First-principles data

r2SCAN meta-GGA predicts that rhombohedral Li12PuN6 [R-3] has a CBM effective mass of 14.00 m0.
r2SCAN+rVV10 gives orthorhombic YAgBi2S5 [Cmc21] an in-plane effective electron mass m*e,∥ of 0.30 m0, a me* (DOS) of 0.37 m0, a conduction-band effective DOS at 300 K of 5.6e+18 cm⁻³, an energy separation to the next conduction band of 0.33 eV, a hole effective mass of 0.99 m0 and an in-plane hole effective mass of 0.67 m0.
r2SCAN meta-GGA predicts that tetragonal Co2ZnSn [P4/mmm] has an average volume per atom of 13.5 Å³/atom.
HSE06 hybrid DFT gives monoclinic K2TlInBr4 [P2/m] a calculated minimum direct energy gap of 3.54 eV, a calculated Eg (with SOC) of 3.42 eV and a calculated minimum direct band gap with spin-orbit coupling of 3.42 eV.
r2SCAN meta-GGA gives Ba2Au2Sn [C2/c] an unscreened Drude plasma energy of 1.86 eV, a minimum principal-axis bare plasma energy ħω_p,min of 1.27 eV, a lowest plasmon excitation energy of 9.13 eV, a −ε′/ε″ (633 nm) of 0.24, a fraction of incident sunlight absorbed by an opaque specimen of 45 % and a luminous transmittance of a 10 nm thick film of 36 %.
r2SCAN+U gives tetragonal BaFe2CmO5 [P4/mmm] a calculated band gap of 0.88 eV.
r2SCAN+rVV10 predicts that hexagonal NaCaSb [P-62m] has a magnitude of e²qQ/h at the Ca site of 1.73 MHz and a highest NQR transition frequency for Ca of 0.370 MHz.
r2SCAN meta-GGA predicts that trigonal ordered LaPtSb0.5P0.5 [P3m1] has a Drude plasma energy ħΩ_p of 2.36 eV, a square root of the mean-square Fermi velocity of 3.83 ×10⁵ m/s, a product of resistivity and mean free path of 36.2 ×10⁻¹⁶ Ω m², a minimum unscreened plasma frequency of 1.21 eV, a max. plasma freq. of 2.76 eV and a ρ0λ along the best axis of 27.8 ×10⁻¹⁶ Ω m².
r2SCAN meta-GGA predicts that orthorhombic Sc2PtCu2 [Immm] has an unscreened Drude plasma energy of 4.33 eV, a minimum principal-axis bare plasma energy ħω_p,min of 3.76 eV, a lowest plasmon excitation energy of 12.41 eV, a −ε′/ε″ (633 nm) of 0.23, a fraction of incident sunlight absorbed by an opaque specimen of 43 % and a luminous transmittance of a 10 nm thick film of 32 %.
r2SCAN+rVV10 predicts that hexagonal ordered BaAgSb0.5P0.5 [P-6m2] has a mean atoms-in-molecules (AIM) basin volume for Ba of 27.2 Å^3, a mean atoms-in-molecules (AIM) basin volume for Ag of 24.8 Å^3, a mean atoms-in-molecules (AIM) basin volume for Sb of 36.2 Å^3 and a mean atoms-in-molecules (AIM) basin volume for P of 30.9 Å^3.
r2SCAN meta-GGA gives orthorhombic ScMg5In6 [Immm] a mean atoms-in-molecules (AIM) basin volume for Sc of 13.8 Å^3, a mean atoms-in-molecules (AIM) basin volume for Mg of 8.0 Å^3 and a mean atoms-in-molecules (AIM) basin volume for In of 35.9 Å^3.
r2SCAN meta-GGA predicts that rhombohedral YSc2Pd4In [R-3m] has a main component Vzz of the EFG tensor at Y of 1.80 ×10²¹ V/m², an asymmetry parameter η of the Y EFG tensor of 0.00, a main component Vzz of the EFG tensor at Sc of 1.01 ×10²¹ V/m², an asymmetry parameter η of the Sc EFG tensor of 0.00, a magnitude of e²qQ/h at the Sc site of 5.36 MHz and a highest NQR transition frequency for Sc of 1.15 MHz.
r2SCAN meta-GGA predicts that tetragonal Ti5Ga3 [I4/mcm] has a 11 component of the elastic stiffness tensor in Voigt notation of 248 GPa, a 12 component of the elastic stiffness tensor in Voigt notation of 63.0 GPa, a 13 component of the elastic stiffness tensor in Voigt notation of 73.5 GPa, a 33 component of the elastic stiffness tensor in Voigt notation of 200 GPa, a 44 component of the elastic stiffness tensor in Voigt notation of 61.2 GPa and a 66 component of the elastic stiffness tensor in Voigt notation of 95.2 GPa.
r2SCAN meta-GGA gives rhombohedral ScAg6Zn8 [R-3] a NN Zn–Zn separation of 2.60 Å, a closest Ag–Zn contact distance of 2.63 Å and a closest Sc–Ag contact distance of 2.92 Å.
r2SCAN meta-GGA predicts that trigonal Cu2SnP2 [P-3m1] has a density of states at the Fermi energy including spin-orbit interaction of 0.42 per eV per atom.
r2SCAN meta-GGA gives monoclinic Zr3CoIn [C2/m] a magnitude of e²qQ/h at the In site of 259 MHz and a highest NQR transition frequency for In of 42.9 MHz.
r2SCAN meta-GGA predicts that scheelite ScVO4 has a hole effective mass in the ab plane of 1.9 m0 and an effective mass of holes in the c direction of 40 m0.
r2SCAN+rVV10 predicts that monoclinic KPuSnS3 [P21/m] has an in-plane hole effective mass of 1.3 m0, a density-of-states mass md* for holes of 2.7 m0, a Nv at 300 K of 1.1e+20 cm⁻³, an energy offset ΔE to the next same-spin valence band of 0.16 eV and an energy separation between the spin-up and spin-down valence-band maxima of 0.88 eV.
r2SCAN meta-GGA predicts that Cu2ScO4 [I41/a] has a 16 component of the elastic stiffness tensor in Voigt notation of 23.6 GPa.
r2SCAN meta-GGA gives tetragonal PdIn2Sn2 [I41/amd] a mean atoms-in-molecules (AIM) basin volume for Pd of 21.6 Å^3, a mean atoms-in-molecules (AIM) basin volume for In of 23.9 Å^3 and a mean atoms-in-molecules (AIM) basin volume for Sn of 26.8 Å^3.
r2SCAN meta-GGA gives orthorhombic Mn2Pd8Ga [Immm] an average QTAIM charge of Mn of 0.93 e, an average QTAIM charge of Pd of -0.32 e and an average QTAIM charge of Ga of 0.67 e.
r2SCAN meta-GGA gives monoclinic La8RuGe2 [C2/m] a main component Vzz of the EFG tensor at Ru of -6.35 ×10²¹ V/m², an asymmetry parameter η of the Ru EFG tensor of 0.22, a magnitude of e²qQ/h at the Ru site of 70.7 MHz, a highest NQR transition frequency for Ru of 21.0 MHz, a main component Vzz of the EFG tensor at Ge of 3.53 ×10²¹ V/m² and an asymmetry parameter η of the Ge EFG tensor of 0.56.
r2SCAN+rVV10 gives monoclinic CsCeSnS4 [P21/m] a magnitude of the Ce spin magnetic moment with spin-orbit coupling of 0.98 Bohr magnetons.
r2SCAN meta-GGA gives Cu2HgMnS4 [I-42m] a calculated band gap of 0.00 eV.